DFT results

We ran LAK on r2SCAN geometries on a Zn atom (bonded to 5 O; 3.57 Å from the defect) at interstitial H (charge +1; as a hydroxyl; nearest metals Ga at 2.4 Å, Zn at 2.5 Å, In at 2.9 Å, Zn at 3.0 Å and Ga at 3.3 Å) in a-InGaZnO4 obtained at a quenching rate of 3 K ps⁻¹ (remark: such values missed their lab check; a learned potential made the glass; the sign means little, as η is near 1) and found that its QCC C_Q for Zn-67 is 19.0 MHz.
When a Zn atom (bonded to 4 O; 2.31 Å from the defect) at interstitial H (charge +1; as a hydroxyl; nearest metals Zn at 2.3 Å, Zn at 2.5 Å, Zn at 2.8 Å, Ga at 3.1 Å and Zn at 3.1 Å) in amorphous 3:1:2 indium-gallium-zinc oxide is calculated with DFT (r2SCAN) (remark: such values missed their lab check; a learned potential made the glass), the QCC C_Q for Zn-67 is 43.3 MHz and the η (EFG) is 0.70.
When a Zn atom (bonded to 4 O; 3.83 Å from the defect) at an O vacancy (charge +2; the missing O was bonded to 1 Ga and 2 Zn; nearest metals Zn at 2.2 Å, Zn at 2.3 Å, Ga at 2.7 Å, Ga at 3.1 Å and Zn at 3.3 Å) in a-Ga-Zn-O (cation ratio Ga:Zn = 1:5) is calculated with LAK on r2SCAN geometries (remark: such values missed their lab check; a learned potential made the glass; includes a lasting rearrangement of the glass), the QCC C_Q for Zn-67 is 23.8 MHz.
We ran DFT (r2SCAN) on a Zn atom (bonded to 5 O; 3.60 Å from the defect) at an O vacancy holding two H (charge 0; as two H on metals; the missing O was bonded to 1 In and 2 Zn; nearest metals Zn at 1.9 Å, In at 2.1 Å, Zn at 2.1 Å, Zn at 2.8 Å and Zn at 3.0 Å) in amorphous 5:1:6 indium-gallium-zinc oxide (remark: such values missed their lab check; a learned potential made the glass; includes a lasting rearrangement of the glass) and found that its QCC C_Q for Zn-67 is 12.8 MHz and its η (EFG) is 0.27.
We ran DFT (r2SCAN) on a Zn atom (bonded to 3 O; to 4 O without the defect; 1.67 Å from the defect) at an O vacancy (charge 0; the missing O was bonded to 4 Zn; nearest metals Zn at 1.7 Å, Zn at 1.7 Å, Zn at 1.8 Å, Zn at 2.4 Å and Zn at 3.2 Å) in a-In-Zn-O (cation ratio In:Zn = 1:5) (remark: such values missed their lab check; a learned potential made the glass) and found that its QCC C_Q for Zn-67 is 12.9 MHz and its η (EFG) is 0.65.
When a Zn atom (bonded to 4 O; 3.77 Å from the defect) at an O vacancy holding one H (charge +1; as H on metal; the missing O was bonded to 2 In and 1 Ga; nearest metals Ga at 1.8 Å, In at 2.1 Å, In at 2.6 Å, In at 3.2 Å and In at 3.7 Å) in amorphous 3:1:1 indium-gallium-zinc oxide is calculated with LAK on r2SCAN geometries (remark: such values missed their lab check; a learned potential made the glass), the QCC C_Q for Zn-67 is 32.8 MHz.
We ran DFT (r2SCAN) on a Zn atom (bonded to 4 O at 1.96 to 2.16 Å) in amorphous Ga-Zn oxide (Ga:Zn = 1:2) (defect-free, quenched sample 4) (remark: such values missed their lab check; a learned potential made the glass) and found that its QCC C_Q for Zn-67 is 31.5 MHz and its η (EFG) is 0.19.
We ran HSE06 on r2SCAN geometries on a Zn atom (bonded to 4 O at 1.91 to 2.00 Å) in a-In-Zn-O (cation ratio In:Zn = 1:2) (pristine structure from quench run 7) (remark: such values missed their lab check; a learned potential made the glass) and found that its QCC C_Q for Zn-67 is 21.2 MHz.
We ran LAK on r2SCAN geometries on a Zn atom (bonded to 4 O; to 5 O without the defect; 3.48 Å from the defect) at an O vacancy holding two H (charge 0; as two H on metals; the missing O was bonded to 4 In; nearest metals In at 2.1 Å, In at 2.3 Å, In at 2.4 Å, In at 2.8 Å and Zn at 3.7 Å) in a-In-Zn-O (cation ratio In:Zn = 2:1) (remark: such values missed their lab check; a learned potential made the glass) and found that its QCC C_Q for Zn-67 is 30.6 MHz.
We ran HSE06 on r2SCAN geometries on a Zn atom (bonded to 4 O at 1.90 to 2.03 Å) (the 2nd highest in coupling of 4 such) in a-In-Zn-O (cation ratio In:Zn = 1:3) (pristine structure from quench run 5) (remark: such values missed their lab check; a learned potential made the glass) and found that its QCC C_Q for Zn-67 is -20.0 MHz.
We ran LAK on r2SCAN geometries on a Zn atom (bonded to 4 O; 2.40 Å from the defect) at an O vacancy holding two H (charge +2; as one H on metal and a hydroxyl; the missing O was bonded to 3 In and 1 Zn; nearest metals Zn at 1.9 Å, In at 2.1 Å, In at 2.2 Å, Ga at 3.7 Å and In at 3.8 Å) in amorphous 2:1:2 indium-gallium-zinc oxide (remark: such values missed their lab check; a learned potential made the glass; the sign means little, as η is near 1) and found that its QCC C_Q for Zn-67 is 4.9 MHz.
We ran DFT (r2SCAN) on a Zn atom (bonded to 4 O; 3.56 Å from the defect) at an O vacancy (charge +2; the missing O was bonded to 4 In; nearest metals In at 1.8 Å, In at 2.4 Å, In at 2.9 Å, In at 3.0 Å and Zn at 3.2 Å) in a-In-Zn-O (cation ratio In:Zn = 5:1) (remark: such values missed their lab check; a learned potential made the glass) and found that its QCC C_Q for Zn-67 is 12.7 MHz and its η (EFG) is 0.81.
We ran DFT (r2SCAN) on a Zn atom (bonded to 4 O; to 5 O without the defect; 1.81 Å from the defect) at an O vacancy (charge 0; the missing O was bonded to 1 In, 1 Ga and 2 Zn; nearest metals Zn at 1.7 Å, In at 1.7 Å, Zn at 1.8 Å, Ga at 2.4 Å and Ga at 3.6 Å) in amorphous 1:4:1 indium-gallium-zinc oxide (remark: such values missed their lab check; a learned potential made the glass; the sign means little, as η is near 1) and found that its QCC C_Q for Zn-67 is -17.1 MHz and its η (EFG) is 0.99.
We ran HSE06 on r2SCAN geometries on a Zn atom (bonded to 3 O; to 4 O without the defect; 1.80 Å from the defect) at an O vacancy (charge 0; the missing O was bonded to 4 Zn; nearest metals Zn at 1.6 Å, Zn at 1.7 Å, Zn at 1.8 Å, Zn at 1.8 Å and Ga at 3.5 Å) in amorphous 1:1:4 indium-gallium-zinc oxide (remark: such values missed their lab check; a learned potential made the glass) and found that its QCC C_Q for Zn-67 is 9.1 MHz.
When a Zn atom (bonded to 4 O at 1.92 to 2.04 Å) in amorphous In-Zn oxide (In:Zn = 1:1) (defect-free, quenched sample 6) is calculated with HSE06 on r2SCAN geometries (remark: such values missed their lab check; a learned potential made the glass), the QCC C_Q for Zn-67 is 29.3 MHz.
We ran LAK on r2SCAN geometries on a Zn atom (bonded to 3 O and 2 H; to 4 O without the defect; 1.76 Å from the defect) at an O vacancy holding two H (charge 0; as two H on metals; the missing O was bonded to 2 Ga and 1 Zn; nearest metals Ga at 1.8 Å, Zn at 2.0 Å, Zn at 3.0 Å, Zn at 3.1 Å and Ga at 3.2 Å) in amorphous Ga-Zn oxide (Ga:Zn = 1:1) (remark: such values missed their lab check; a learned potential made the glass; includes a lasting rearrangement of the glass) and found that its QCC C_Q for Zn-67 is 33.9 MHz.
We ran HSE06 on r2SCAN geometries on a Zn atom (bonded to 4 O at 1.90 to 2.10 Å) in amorphous 1:1:2 indium-gallium-zinc oxide (pristine structure from quench run 7) (remark: such values missed their lab check; a learned potential made the glass) and found that its QCC C_Q for Zn-67 is -21.3 MHz.
When a Zn atom (bonded to 4 O; 3.54 Å from the defect) at an O vacancy (charge +2; the missing O was bonded to 1 In and 3 Zn; nearest metals Zn at 2.2 Å, Zn at 2.2 Å, Zn at 2.3 Å, In at 2.4 Å and Zn at 3.0 Å) in amorphous 1:3:6 indium-gallium-zinc oxide is calculated with HSE06 on r2SCAN geometries (remark: such values missed their lab check; a learned potential made the glass; includes a lasting rearrangement of the glass), the QCC C_Q for Zn-67 is 13.8 MHz.
When a Zn atom (bonded to 4 O; 3.28 Å from the defect) at an O vacancy with one H 2.4 Å away (charge -1; as H on metal; the missing O was bonded to 2 In, 1 Ga and 1 Zn; the metals nearest to the vacant site are In at 1.5 Å, In at 1.8 Å, Zn at 2.6 Å, Ga at 2.9 Å and Zn at 3.7 Å) in amorphous 5:1:3 indium-gallium-zinc oxide is calculated with LAK on r2SCAN geometries (remark: such values missed their lab check; a learned potential made the glass; it may ionize in a larger cell; metals trap two of the electrons, and in HSE06 such forms are almost never as stable as charge +1; the sign means little, as η is near 1), the QCC C_Q for Zn-67 is 10.8 MHz.
When a Zn atom (bonded to 4 O; 3.19 Å from the defect) at interstitial H (charge -1; as H on metal; nearest metals Ga at 1.6 Å, Ga at 2.7 Å, Ga at 2.9 Å, Zn at 3.2 Å and Zn at 3.4 Å) in amorphous 1:2:1 indium-gallium-zinc oxide is calculated with LAK on r2SCAN geometries (remark: such values missed their lab check; a learned potential made the glass; usually not the lowest form at this charge), the QCC C_Q for Zn-67 is -22.4 MHz.
When a Zn atom (bonded to 6 O; to 5 O without the defect; 2.55 Å from the defect) at interstitial H (charge -1; as a hydroxyl; nearest metals Ga at 2.4 Å, Zn at 2.6 Å, In at 2.8 Å, Ga at 3.0 Å and Ga at 3.1 Å) in amorphous 2:3:1 indium-gallium-zinc oxide is calculated with DFT (r2SCAN) (remark: such values missed their lab check; a learned potential made the glass; metals trap two of the electrons, and in HSE06 such forms are almost never as stable as charge +1; includes a lasting rearrangement of the glass), the QCC C_Q for Zn-67 is 15.0 MHz and the η (EFG) is 0.78.
We ran DFT (r2SCAN) on a Zn atom (bonded to 4 O; to 3 O without the defect; 3.83 Å from the defect) at interstitial H (charge +1; as a hydroxyl; nearest metals Ga at 2.3 Å, Ga at 2.4 Å, Ga at 2.6 Å, Zn at 2.6 Å and Zn at 3.0 Å) in amorphous Ga-Zn oxide (Ga:Zn = 2:1) (remark: such values missed their lab check; a learned potential made the glass) and found that its QCC C_Q for Zn-67 is 34.8 MHz and its η (EFG) is 0.50.
We ran DFT (r2SCAN) on a Zn atom (bonded to 4 O at 1.91 to 2.02 Å) in a-Ga-Zn-O (cation ratio Ga:Zn = 5:1) (pristine structure from quench run 5) (remark: such values missed their lab check; a learned potential made the glass) and found that its QCC C_Q for Zn-67 is 19.3 MHz and its η (EFG) is 0.12.
We ran HSE06 on r2SCAN geometries on a Zn atom (bonded to 4 O; 3.32 Å from the defect) at interstitial H (charge -1; as H on metal; nearest metals Zn at 1.8 Å, In at 1.8 Å, In at 2.7 Å, Zn at 3.3 Å and Zn at 3.3 Å) in amorphous 3:2:1 indium-gallium-zinc oxide (remark: such values missed their lab check; a learned potential made the glass; usually not the lowest form at this charge) and found that its QCC C_Q for Zn-67 is 9.0 MHz.
When a Zn atom (neighbours O at 1.93, 1.97, 2.01 and 2.02 Å; nearest metal In at 3.07 Å; 2.23 Å from the defect) at an O vacancy (charge +2; the missing O was bonded to 2 In and 1 Zn; nearest metals Zn at 2.2 Å, In at 2.3 Å, In at 2.9 Å, Ga at 3.0 Å and In at 3.6 Å) in amorphous 10:1:1 indium-gallium-zinc oxide is calculated with HSE06 on r2SCAN geometries (remark: such values missed their lab check; a learned potential made the glass), the QCC C_Q for Zn-67 is 27.3 MHz and the η (EFG) is 0.25.